Computed values

Ru-Ga compound RuGa$_2$ (I4/mmm) by r2SCAN (remark: without LO-TO splitting) -> highest-frequency Γ mode without LO–TO splitting 254 cm^-1
titanium vanadium molybdenum oxide (TiV$_2$MoO$_6$) (R3), under biaxial strain of +2.4% in the (11-20) plane by r2SCAN (remark: doubtful) -> lowest zone-centre optic mode frequency (negative when imaginary) 176.4 cm^-1
Ti-Nb-Al compound TiNbAl (P6$_3$/mmc) by PBEsol -> electronic density of states near the Fermi level (within about 0.2 eV) 0.463 states/eV per atom, arithmetic mean of the Voigt and Reuss shear moduli 81.40 GPa, E$_{VRH}$ 206.2 GPa, second-order elastic constant C$_{11}$ 267.8 GPa, second-order elastic constant C$_{12}$ 109.4 GPa, second-order elastic constant C$_{13}$ 63.94 GPa
Mg$_2$Sn$_2$Se$_3$Te (Cm), under biaxial strain of -1% in the (100) plane by r2SCAN -> calculated energy band gap 0.5 eV
ordered Hf$_3$Te$_{1.5}$Se$_{0.5}$ (Amm2) by HSE12s -> calculated energy band gap 0.0 eV
Li$_3$NbSe$_2$Te$_2$ (Cmm2) by PBEsol+DMFT -> calculated energy band gap 1.8 eV
ZrCu6Al (P4/mmm) by r2SCAN -> electronic density of states near the Fermi level (within about 0.2 eV) 0.517 states/eV per atom
Ca$_2$BN$_2$Br (R-3m), in the Ca$_2$BN$_2$Cl lattice by PBE0 -> calculated direct band gap 5.387 eV
Mg-Sc-Zr compound MgScZr (P4/nmm) by HISS -> calculated energy band gap 0.0 eV
lithium vanadium telluride (LiVTe$_2$) (P6$_3$/mmc) by MS-B86bl -> conduction-band effective mass 0.90 m₀
cesium zinc fluoride (Cs$_2$ZnF$_5$) (P4/mmm), under biaxial strain of -1% in the (001) plane by MACE-MPA-0 (machine-learned potential) -> ΔE vs. the undeformed cell 0.462 meV atom⁻¹, mean in-plane stress σ$_∥$ (positive = tensile) -0.287 GPa
CsAgHfF6 (P312) by PET-MAD-S 1.6 (machine-learned potential) -> second-order elastic constant C$_{44}$ 10.77 GPa, VRH Poisson's ratio 0.377, longitudinal wave velocity of the polycrystalline aggregate 2.651 km s⁻¹, speed of sound (shear waves, polycrystal) 1.177 km s⁻¹, elastic Debye temperature θ$_D$ 141.6 K
InAl$_2$P$_2$Sb (P3m1) by PBEsol -> V/N 24 Å³ per atom
calcium zirconium tin oxide (CaZrSn$_2$O$_7$) (C2) by PBEsol -> lowest zone-centre optic mode frequency (negative when imaginary) 57.75 cm^-1, direction-averaged optical dielectric constant 3.878, polarization-averaged long-wavelength refractive index 1.969
lanthanum cobalt phosphide (LaCoP) (I4$_1$md), in the LaRhP lattice by optB88-vdW -> electronic density of states near the Fermi level (within about 0.2 eV) 1.032 states/eV per atom, spin polarisation near the Fermi level -28.61 %, maximum spin magnetic moment on a single atom 0.434 μ_B
LiNa2AgI4 (I-42m) by PBEsol -> hole effective mass (harmonic mean over directions) 2.111 m₀, arithmetic mean of the Voigt and Reuss shear moduli 2.05 GPa, E$_{VRH}$ 5.89 GPa, second-order elastic constant C$_{11}$ 16.69 GPa, second-order elastic constant C$_{12}$ 14.16 GPa, second-order elastic constant C$_{13}$ 14.59 GPa